Calculated properties

We ran Boltzmann equation in PET-MAD, on a structure that the potential relaxed and DFT didn't on cubic dirubidium sulfide (Fm3̄m) (temperature: 300) and found that its mean lattice thermal conductivity κL at room temperature (BTE, machine learning potential) is 2.90 W/m·K, its κL along the highest-κL direction (BTE, MLIP, 300 K) is 2.90 W/m·K, its lowest principal lattice thermal conductivity (LTC) at room temperature from a phonon BTE calculation with a machine learning potential (MLP) is 2.90 W/m·K, its κL,max/κL,min at room temperature (MLIP, BTE) is 1.00, its MLIP-BTE average κ_lat at room temperature with no isotope scattering is 2.91 W/m·K and its average phonon broadening relative to mode frequency at room temperature from the BTE with a machine-learning force field is 4.9 %. When Y4O5S (P-3m1) (temperature: 300) is calculated with Boltzmann equation in PET-MAD, on a structure that the potential relaxed and DFT didn't, the mean lattice thermal conductivity κL at room temperature (BTE, machine learning potential) is 4.34 W/m·K, the κL along the highest-κL direction (BTE, MLIP, 300 K) is 4.87 W/m·K, the lowest principal lattice thermal conductivity (LTC) at room temperature from a phonon BTE calculation with a machine learning potential (MLP) is 3.29 W/m·K, the κL,max/κL,min at room temperature (MLIP, BTE) is 1.48, the MLIP-BTE average κ_lat at room temperature with no isotope scattering is 4.36 W/m·K and the average phonon broadening relative to mode frequency at room temperature from the BTE with a machine-learning force field is 2.8 %. When trigonal thallium indium gallium oxide TlInGa₂O₆ (P3̄m1) (temperature: 300) is calculated with Boltzmann equation in PET-OMAD, on a structure that the potential relaxed and DFT didn't, the mean lattice thermal conductivity κL at room temperature (BTE, machine learning potential) is 12.61 W/m·K, the κL along the highest-κL direction (BTE, MLIP, 300 K) is 14.45 W/m·K, the lowest principal lattice thermal conductivity (LTC) at room temperature from a phonon BTE calculation with a machine learning potential (MLP) is 8.92 W/m·K, the κL,max/κL,min at room temperature (MLIP, BTE) is 1.62, the MLIP-BTE average κ_lat at room temperature with no isotope scattering is 12.68 W/m·K and the average phonon broadening relative to mode frequency at room temperature from the BTE with a machine-learning force field is 2.0 %. We ran Boltzmann equation in PET-MAD (on a structure that the potential relaxed and DFT didn't) on RbLuO2 (P63/mmc) (temperature: 300) and found that its mean lattice thermal conductivity κL at room temperature (BTE, machine learning potential) is 9.70 W/m·K, its κL along the highest-κL direction (BTE, MLIP, 300 K) is 12.10 W/m·K, its lowest principal lattice thermal conductivity (LTC) at room temperature from a phonon BTE calculation with a machine learning potential (MLP) is 4.90 W/m·K, its κL,max/κL,min at room temperature (MLIP, BTE) is 2.48, its MLIP-BTE average κ_lat at room temperature with no isotope scattering is 9.80 W/m·K and its average phonon broadening relative to mode frequency at room temperature from the BTE with a machine-learning force field is 1.9 %. When BaInGaP2 (P-6m2) (temperature: 300) is calculated with Boltzmann equation in PET-MAD, on a structure that the potential relaxed and DFT didn't, the mean lattice thermal conductivity κL at room temperature (BTE, machine learning potential) is 6.24 W/m·K, the κL along the highest-κL direction (BTE, MLIP, 300 K) is 7.33 W/m·K, the lowest principal lattice thermal conductivity (LTC) at room temperature from a phonon BTE calculation with a machine learning potential (MLP) is 4.08 W/m·K, the κL,max/κL,min at room temperature (MLIP, BTE) is 1.79, the MLIP-BTE average κ_lat at room temperature with no isotope scattering is 6.32 W/m·K and the average phonon broadening relative to mode frequency at room temperature from the BTE with a machine-learning force field is 1.2 %. We ran Boltzmann equation in PET-MAD, on a structure that the potential relaxed and DFT didn't on orthorhombic potassium zinc oxide K₂ZnO₂ (Ibam) (temperature: 300) and found that its mean lattice thermal conductivity κL at room temperature (BTE, machine learning potential) is 1.41 W/m·K, its κL along the highest-κL direction (BTE, MLIP, 300 K) is 1.95 W/m·K, its lowest principal lattice thermal conductivity (LTC) at room temperature from a phonon BTE calculation with a machine learning potential (MLP) is 0.89 W/m·K, its κL,max/κL,min at room temperature (MLIP, BTE) is 2.20, its MLIP-BTE average κ_lat at room temperature with no isotope scattering is 1.42 W/m·K and its average phonon broadening relative to mode frequency at room temperature from the BTE with a machine-learning force field is 7.8 %. When orthorhombic strontium bismuth vanadium oxide Sr₂BiVO₆ (Cmc2₁) (temperature: 300) is calculated with Boltzmann equation in PET-MAD, on a structure that the potential relaxed and DFT didn't, the mean lattice thermal conductivity κL at room temperature (BTE, machine learning potential) is 1.91 W/m·K, the κL along the highest-κL direction (BTE, MLIP, 300 K) is 3.21 W/m·K, the lowest principal lattice thermal conductivity (LTC) at room temperature from a phonon BTE calculation with a machine learning potential (MLP) is 0.97 W/m·K, the κL,max/κL,min at room temperature (MLIP, BTE) is 3.30, the MLIP-BTE average κ_lat at room temperature with no isotope scattering is 1.91 W/m·K and the average phonon broadening relative to mode frequency at room temperature from the BTE with a machine-learning force field is 3.1 %. We ran Boltzmann equation in PET-MAD, on a structure that the potential relaxed and DFT didn't on cubic LiK₂SbTe₃ (P2₁3) (temperature: 300) and found that its mean lattice thermal conductivity κL at room temperature (BTE, machine learning potential) is 0.42 W/m·K, its κL along the highest-κL direction (BTE, MLIP, 300 K) is 0.42 W/m·K, its lowest principal lattice thermal conductivity (LTC) at room temperature from a phonon BTE calculation with a machine learning potential (MLP) is 0.42 W/m·K, its κL,max/κL,min at room temperature (MLIP, BTE) is 1.00, its MLIP-BTE average κ_lat at room temperature with no isotope scattering is 0.43 W/m·K and its average phonon broadening relative to mode frequency at room temperature from the BTE with a machine-learning force field is 5.2 %. When tetragonal lithium magnesium cadmium arsenide Li₃MgCd₂As₃ (I4̄m2) (temperature: 300, grain: 50) is calculated with Boltzmann equation in PET-MAD (on a structure that the potential relaxed and DFT didn't), the mean lattice thermal conductivity κL at room temperature (BTE, machine learning potential) is 3.50 W/m·K, the κL along the highest-κL direction (BTE, MLIP, 300 K) is 4.00 W/m·K, the lowest principal lattice thermal conductivity (LTC) at room temperature from a phonon BTE calculation with a machine learning potential (MLP) is 2.30 W/m·K, the κL,max/κL,min at room temperature (MLIP, BTE) is 1.75, the MLIP-BTE average κ_lat at room temperature with no isotope scattering is 3.50 W/m·K and the average phonon broadening relative to mode frequency at room temperature from the BTE with a machine-learning force field is 2.0 %. We ran Boltzmann equation in PET-OMat, on a structure that the potential relaxed and DFT didn't on Sm2VPO8 (P21) (temperature: 300) and found that its mean lattice thermal conductivity κL at room temperature (BTE, machine learning potential) is 1.65 W/m·K, its κL along the highest-κL direction (BTE, MLIP, 300 K) is 1.87 W/m·K, its lowest principal lattice thermal conductivity (LTC) at room temperature from a phonon BTE calculation with a machine learning potential (MLP) is 1.37 W/m·K, its κL,max/κL,min at room temperature (MLIP, BTE) is 1.37, its MLIP-BTE average κ_lat at room temperature with no isotope scattering is 1.66 W/m·K and its average phonon broadening relative to mode frequency at room temperature from the BTE with a machine-learning force field is 3.1 %. When monoclinic IrSbAs (P2₁/c) (temperature: 300) is calculated with Boltzmann equation in PET-MAD, on a structure that the potential relaxed and DFT didn't, the mean lattice thermal conductivity κL at room temperature (BTE, machine learning potential) is 20.14 W/m·K, the κL along the highest-κL direction (BTE, MLIP, 300 K) is 21.55 W/m·K, the lowest principal lattice thermal conductivity (LTC) at room temperature from a phonon BTE calculation with a machine learning potential (MLP) is 18.52 W/m·K, the κL,max/κL,min at room temperature (MLIP, BTE) is 1.16, the MLIP-BTE average κ_lat at room temperature with no isotope scattering is 20.30 W/m·K and the average phonon broadening relative to mode frequency at room temperature from the BTE with a machine-learning force field is 0.3 %. We ran Boltzmann equation in PET-MAD, on a structure that the potential relaxed and DFT didn't on trigonal Zr₃N₂I₄ (P3m1) (temperature: 300) and found that its mean lattice thermal conductivity κL at room temperature (BTE, machine learning potential) is 8.69 W/m·K, its κL along the highest-κL direction (BTE, MLIP, 300 K) is 12.71 W/m·K, its lowest principal lattice thermal conductivity (LTC) at room temperature from a phonon BTE calculation with a machine learning potential (MLP) is 0.64 W/m·K, its κL,max/κL,min at room temperature (MLIP, BTE) is 19.82, its MLIP-BTE average κ_lat at room temperature with no isotope scattering is 8.75 W/m·K and its average phonon broadening relative to mode frequency at room temperature from the BTE with a machine-learning force field is 1.3 %.